## ordered Al0.25In0.25Ga0.5P (I-42m)
DFT (PBEsol) results
a-axis length: 5.548 angstrom
lattice constant c: 11.13 angstrom

## ordered Zr0.25Ti0.75Si0.75Ge0.25 (Pm), biaxially strained by +2.4% in the ordered crystal's own (001) plane
DFT (PBEsol) results
a-axis length: 5.215 angstrom
cell length b: 3.731 angstrom
lattice constant c: 7.042 angstrom

## cubic copper nitride, phosphorus incorporated on the nitrogen sublattice, 1 out of 8
DFT (PBEsol) results
a-axis length: 3.802 angstrom
average distance from the dopant site to its 6 nearest neighbors: 2.209 angstrom
atomic volume change ΔΩ/Ω_0: 1.531 %

## Co3PtSi4 (R3), gallium incorporated on the cobalt sublattice, 1 out of 12
DFT (PBEsol) results
a-axis length: 6.395 angstrom
lattice constant c: 7.942 angstrom
average distance from the dopant site to its 13 nearest neighbors: 2.642 angstrom
atomic volume change ΔΩ/Ω_0: 2.504 %

## ordered In0.8Ga0.2As (Cm)
DFT (PBEsol) results
a-axis length: 7.332 angstrom
cell length b: 4.272 angstrom
lattice constant c: 17.52 angstrom
volumetric mass density: 5.518 g cm⁻³
avg. NN distance r_NN: 2.581 angstrom
average nearest-neighbor distance around In (CN = 4): 2.624 angstrom

## B20 nickel monosilicide
DFT (PBE) results
a-axis length: 4.518 angstrom

## beta-TiCl3 (P63/mcm)
PBE+D3(BJ) results
a-axis length: 6.180 angstrom
lattice constant c: 5.644 angstrom
experiment: a = 6.27, c = 5.82 Å (β, X-ray diffraction)

## TaMoN2 (P3m1)
DFT (PBEsol) results
a-axis length: 3.074 angstrom
lattice constant c: 6.014 angstrom
volumetric mass density: 10.29 g cm⁻³
avg. NN distance r_NN: 1.958 angstrom
minimum distance between any two atoms: 1.950 angstrom

## ordered Zr0.5Ti0.5As (P-6m2), phosphorus incorporated on the arsenic sublattice (next to 6 Zr), 1 out of 16
DFT (PBEsol) results
a-axis length: 3.691 angstrom
lattice constant c: 12.35 angstrom
average distance from the dopant site to its 6 nearest neighbors: 2.690 angstrom
atomic volume change ΔΩ/Ω_0: -0.520 %

## Co2Al3 (C2/m), iron incorporated on the cobalt sublattice, with 25% iron
DFT (PBEsol) results
a-axis length: 8.596 angstrom
cell length b: 2.741 angstrom
lattice constant c: 6.467 angstrom
average distance from the dopant site to its 12 nearest neighbors: 2.581 angstrom
atomic volume change ΔΩ/Ω_0: -0.095 %

## Rb2PtC2 (P-3m1), nitrogen incorporated on the carbon sublattice, 1 out of 12
DFT (PBE) results
a-axis length: 5.493 angstrom
lattice constant c: 5.217 angstrom
mean distance between the dopant and the closest atom: 1.221 angstrom
atomic volume change ΔΩ/Ω_0: 0.378 %

## Ti3VSi8 (C222), Hf substituting for Ti (site 2 of 2), 1 in 6
DFT (PBEsol) results
a-axis length: 8.169 angstrom
cell length b: 8.500 angstrom
lattice constant c: 4.755 angstrom
average distance from the dopant site to its 10 nearest neighbors: 2.722 angstrom
atomic volume change ΔΩ/Ω_0: 1.936 %

## SrLa (P-6m2)
DFT (PBEsol) results
a-axis length: 3.852 angstrom
lattice constant c: 6.434 angstrom
volumetric mass density: 4.549 g cm⁻³
avg. NN distance r_NN: 3.852 angstrom
minimum distance between any two atoms: 3.852 angstrom

## A15 V3Ge (Pm-3n), Ga substituting for Ge, 1 in 8
r2SCAN meta-GGA results
a-axis length: 4.739 angstrom
average distance from the dopant site to its 12 nearest neighbors: 2.663 angstrom
atomic volume change ΔΩ/Ω_0: 0.185 %

## PtSnSe (P213), arsenic incorporated on the tin sublattice, 1 out of 8
DFT (PBE) results
a-axis length: 6.344 angstrom
average distance from the dopant site to its 4 nearest neighbors: 2.558 angstrom
atomic volume change ΔΩ/Ω_0: -1.039 %

## gold (Au), thin film exposing the (111) face, ~12 Å thick
DFT (PBE) results
a-axis length: 2.952 angstrom
avg. NN distance r_NN: 2.940 angstrom
thickness excluding van der Waals radii: 9.611 angstrom